We ran DFT (PBEsol) on MgCd2ZnS4 in Pm and found that its mean electron mass is 0.17 m_e.
We ran DFT (r2SCAN) on FeAsF6 in R-3 (remark: not the ground state) and found that its mean electron mass is 1.94 m_e.